With r²SCAN, we obtain for monoclinic SrIn₂Sn (P2₁/m) a number of electrons in occupied 5s states per In atom of 1.3, an occupied In 5s band center relative to the Fermi level of -5.50 eV, a number of electrons in occupied 5p states per In atom of 2.2, an occupied In 5p band center relative to the Fermi level of -2.89 eV, a number of electrons in occupied 5s states per Sn atom of 1.4 and an occupied Sn 5s band center relative to the Fermi level of -7.73 eV.
With r²SCAN, we obtain for Sc3PN (Cmcm) a number of electrons in occupied 3d states per Sc atom of 1.8, an occupied Sc 3d band center relative to the Fermi level of -2.25 eV, a number of electrons in occupied 3p states per P atom of 4.1, an occupied P 3p band center relative to the Fermi level of -3.57 eV, a number of electrons in occupied 2p states per N atom of 4.2 and an occupied N 2p band center relative to the Fermi level of -4.00 eV.
Calculations on rhombohedral Na₃Ce₃GeS₈ (R3̄m) with r2SCAN+rVV10 yield a number of electrons in occupied 3p states per S atom of 4.7 and an occupied S 3p band center relative to the Fermi level of -2.52 eV.
With r2SCAN+rVV10, we obtain for TaNb2S6 (C2/m) a number of electrons in occupied 5d states per Ta atom of 3.6, a number of electrons in occupied 4d states per Nb atom of 4.0, a number of electrons in occupied 3p states per S atom of 4.4 and an occupied S 3p band center relative to the Fermi level of -3.66 eV.
With r2SCAN+U, we obtain for monoclinic Bi₂CoSnO₆ (P2₁/c) a number of electrons in occupied 6s states per Bi atom of 1.8, a mean energy of the filled bismuth 6s states measured from the valence band edge of -8.41 eV, a number of electrons in occupied 6p states per Bi atom of 1.3, a mean energy of the filled bismuth 6p states measured from the valence band edge of -3.98 eV, a number of electrons in occupied 3d states per Co atom of 7.2 and a mean energy of the filled cobalt 3d states measured from the valence band edge of -2.72 eV.
With r2SCAN+rVV10, we obtain for triclinic C₈H₁₁ClN₄S (P1̄) a number of electrons in occupied 3p states per S atom of 3.8, a mean energy of the filled sulfur 3p states measured from the valence band edge of -2.76 eV, a number of electrons in occupied 3p states per Cl atom of 5.1 and a mean energy of the filled chlorine 3p states measured from the valence band edge of -3.88 eV.
With r²SCAN, we obtain for tetragonal BaSr₁₁Al₄O₁₆F₄ (P422) a number of electrons in occupied 2p states per F atom of 5.8 and a mean energy of the filled fluorine 2p states measured from the valence band edge of -4.64 eV.
With r²SCAN, we obtain for CrTi2Se4 (C2/m) a number of electrons in occupied 3d states per Cr atom of 4.8, an occupied Cr 3d band center relative to the Fermi level of -2.51 eV, a number of electrons in occupied 3d states per Ti atom of 2.8, an occupied Ti 3d band center relative to the Fermi level of -2.44 eV, a number of electrons in occupied 4p states per Se atom of 4.6 and an occupied Se 4p band center relative to the Fermi level of -3.83 eV.
With r²SCAN, we obtain for Pt2RhSn (P4/mmm) a number of electrons in occupied 5p states per Sn atom of 2.5 and an occupied Sn 5p band center relative to the Fermi level of -4.93 eV.
With r2SCAN+rVV10, we obtain for orthorhombic LaAgSnTe₃ (Cmcm) a number of electrons in occupied 4d states per Ag atom of 9.8, a mean energy of the filled silver 4d states measured from the valence band edge of -4.33 eV, a number of electrons in occupied 5d states per La atom of 2.0, a number of electrons in occupied 4f states per La atom of 0.2, a mean energy of the filled lanthanum 4f states measured from the valence band edge of -1.23 eV and a number of electrons in occupied 5s states per Sn atom of 1.9.
Calculations on monoclinic AgGe₂O₂(AsO₄) (C2/c) with r²SCAN yield a number of electrons in occupied 4s states per As atom of 1.5, a mean energy of the filled arsenic 4s states measured from the valence band edge of -7.71 eV, a number of electrons in occupied 4p states per As atom of 1.6, a mean energy of the filled arsenic 4p states measured from the valence band edge of -4.79 eV, a number of electrons in occupied 2p states per O atom of 5.0 and a mean energy of the filled oxygen 2p states measured from the valence band edge of -4.00 eV.
Calculations on tetragonal GdFeSi (P4/nmm) with r²SCAN yield a number of electrons in occupied 5d states per Gd atom of 2.3, an occupied Gd 5d band center relative to the Fermi level of -2.03 eV, a number of electrons in occupied 4f states per Gd atom of 7.0, an occupied Gd 4f band center relative to the Fermi level of -5.00 eV, a number of electrons in occupied 3d states per Fe atom of 6.7 and an occupied Fe 3d band center relative to the Fermi level of -2.68 eV.
With r²SCAN, we obtain for tetragonal MnCu₅Sn₂ (P4/mmm) a number of electrons in occupied 5p states per Sn atom of 3.5 and an occupied Sn 5p band center relative to the Fermi level of -4.12 eV.
With r²SCAN, we obtain for monoclinic Zr₂Ta₄Sn₃C₃ (C2/c) a number of electrons in occupied 4d states per Zr atom of 3.1, an occupied Zr 4d band center relative to the Fermi level of -3.23 eV, a number of electrons in occupied 5d states per Ta atom of 3.9, an occupied Ta 5d band center relative to the Fermi level of -3.44 eV, a number of electrons in occupied 5s states per Sn atom of 1.4 and an occupied Sn 5s band center relative to the Fermi level of -8.14 eV.
Calculations on monoclinic lanthanum pentaborate (P2₁/c) with r²SCAN yield a number of electrons in occupied 5d states per La atom of 1.0, a mean energy of the filled lanthanum 5d states measured from the valence band edge of -2.69 eV, a number of electrons in occupied 4f states per La atom of 0.2, a mean energy of the filled lanthanum 4f states measured from the valence band edge of -1.76 eV, a number of electrons in occupied 2p states per B atom of 1.1 and a mean energy of the filled boron 2p states measured from the valence band edge of -5.15 eV.
With r²SCAN, we obtain for hexagonal EuAg₂Al₃ (P6/mmm) a number of electrons in occupied 3p states per Al atom of 2.4 and an occupied Al 3p band center relative to the Fermi level of -3.22 eV.
Calculations on La5CuZn4 (P4/mmm) with r²SCAN yield a number of electrons in occupied 5d states per La atom of 2.6, an occupied La 5d band center relative to the Fermi level of -1.63 eV, a number of electrons in occupied 4f states per La atom of 0.2, an occupied La 4f band center relative to the Fermi level of -1.03 eV, a number of electrons in occupied 3d states per Cu atom of 9.7 and an occupied Cu 3d band center relative to the Fermi level of -2.99 eV.
With r²SCAN, we obtain for tetragonal Y₂CoRu₃Si₄ (P4̄m2) a number of electrons in occupied 4d states per Y atom of 2.0, an occupied Y 4d band center relative to the Fermi level of -2.79 eV, a number of electrons in occupied 3d states per Co atom of 8.0, an occupied Co 3d band center relative to the Fermi level of -1.76 eV, a number of electrons in occupied 4d states per Ru atom of 7.6 and an occupied Ru 4d band center relative to the Fermi level of -2.63 eV.
With r²SCAN, we obtain for tetragonal YRu₂Al₂B (P4/mmm) a number of electrons in occupied 4d states per Y atom of 2.0, an occupied Y 4d band center relative to the Fermi level of -2.52 eV, a number of electrons in occupied 4d states per Ru atom of 7.4, an occupied Ru 4d band center relative to the Fermi level of -2.85 eV, a number of electrons in occupied 3p states per Al atom of 2.1 and an occupied Al 3p band center relative to the Fermi level of -3.08 eV.
Calculations on monoclinic Zn₃GeF₈ (Cm) with r²SCAN yield a number of electrons in occupied 2p states per F atom of 5.7 and a mean energy of the filled fluorine 2p states measured from the valence band edge of -3.52 eV.
With r²SCAN, we obtain for popovite (Cu₅O₂(AsO₄)₂) a number of electrons in occupied 3d states per Cu atom of 9.2, a mean energy of the filled copper 3d states measured from the valence band edge of -2.35 eV, a number of electrons in occupied 4s states per As atom of 0.5, a mean energy of the filled arsenic 4s states measured from the valence band edge of -10.29 eV, a number of electrons in occupied 4p states per As atom of 1.2 and a mean energy of the filled arsenic 4p states measured from the valence band edge of -6.42 eV.
Calculations on rhombohedral BaCa₂Ga₂Al₂ (R3̄m) with r²SCAN yield a number of electrons in occupied 3p states per Al atom of 2.6 and an occupied Al 3p band center relative to the Fermi level of -2.40 eV.
Calculations on triclinic C₁₀H₁₁NTe (P1̄) with r2SCAN+rVV10 yield a number of electrons in occupied 2p states per C atom of 2.9, a mean energy of the filled carbon 2p states measured from the valence band edge of -5.13 eV, a number of electrons in occupied 1s states per H atom of 0.7, a mean energy of the filled hydrogen 1s states measured from the valence band edge of -6.27 eV, a number of electrons in occupied 2p states per N atom of 3.1 and a mean energy of the filled nitrogen 2p states measured from the valence band edge of -4.92 eV.
Calculations on TaMo3 (Cmmm) with r²SCAN yield a number of electrons in occupied 5d states per Ta atom of 3.9, an occupied Ta 5d band center relative to the Fermi level of -2.42 eV, a number of electrons in occupied 4d states per Mo atom of 5.2 and an occupied Mo 4d band center relative to the Fermi level of -2.55 eV.
Calculations on trigonal CaPbMo₂O₈ (P3̄m1) with r²SCAN yield a number of electrons in occupied 6s states per Pb atom of 1.9, a mean energy of the filled lead 6s states measured from the valence band edge of -5.27 eV, a number of electrons in occupied 6p states per Pb atom of 0.7, a mean energy of the filled lead 6p states measured from the valence band edge of -3.15 eV, a number of electrons in occupied 4d states per Mo atom of 3.4 and a mean energy of the filled molybdenum 4d states measured from the valence band edge of -3.70 eV.
Calculations on MgIn2 (C2/m) with r²SCAN yield a number of electrons in occupied 5s states per In atom of 1.4, an occupied In 5s band center relative to the Fermi level of -4.94 eV, a number of electrons in occupied 5p states per In atom of 2.2 and an occupied In 5p band center relative to the Fermi level of -3.31 eV.
Calculations on triclinic C₁₁H₇Br₂N₅O₆ (P1̄) with r2SCAN+rVV10 yield a number of electrons in occupied 2p states per N atom of 2.9, a mean energy of the filled nitrogen 2p states measured from the valence band edge of -6.08 eV, a number of electrons in occupied 4p states per Br atom of 5.0 and a mean energy of the filled bromine 4p states measured from the valence band edge of -2.56 eV.
Calculations on tetragonal gadolinium oxide bromide (P4/nmm) with r2SCAN+rVV10 yield a number of electrons in occupied 4p states per Br atom of 5.4 and a mean energy of the filled bromine 4p states measured from the valence band edge of -1.48 eV.
With r²SCAN, we obtain for tetragonal Ba₃Tc₂O₇ (I4/mmm) a number of electrons in occupied 5p states per Ba atom of 5.9, a mean energy of the filled barium 5p states measured from the valence band edge of -11.98 eV, a number of electrons in occupied 4d states per Tc atom of 4.8, a mean energy of the filled technetium 4d states measured from the valence band edge of -3.54 eV, a number of electrons in occupied 2p states per O atom of 5.1 and a mean energy of the filled oxygen 2p states measured from the valence band edge of -3.59 eV.
Calculations on EuRhAl4Si2 (P4/mmm) with r²SCAN yield a number of electrons in occupied 3p states per Al atom of 2.0, an occupied Al 3p band center relative to the Fermi level of -4.14 eV, a number of electrons in occupied 3p states per Si atom of 2.9 and an occupied Si 3p band center relative to the Fermi level of -3.84 eV.
With r²SCAN, we obtain for monoclinic Y₆CO₂N₃ (C2/m) a number of electrons in occupied 2p states per N atom of 4.2 and an occupied N 2p band center relative to the Fermi level of -3.57 eV.
With r2SCAN+rVV10, we obtain for triclinic C₂₆H₃₄N₂O₄S₄ (P1̄) a number of electrons in occupied 2p states per C atom of 2.8, a mean energy of the filled carbon 2p states measured from the valence band edge of -5.64 eV, a number of electrons in occupied 1s states per H atom of 0.7, a mean energy of the filled hydrogen 1s states measured from the valence band edge of -5.84 eV, a number of electrons in occupied 2p states per O atom of 4.3 and a mean energy of the filled oxygen 2p states measured from the valence band edge of -4.75 eV.